With r2SCAN+rVV10, we obtain for an isolated titanium adatom on the (100) surface of copper subjected to 1.5% tensile biaxial strain a nearest-neighbor Cu distance at the lowest-energy site of 2.51 angstrom, a h_ad at the global-minimum site (zero at the clean surface's outermost atom) of 1.71 angstrom, a Bader charge q in the most favorable site of 0.96 e and a magnitude of the adatom's Hirshfeld magnetic moment (spin only) at the lowest-energy site of 1.83 μB.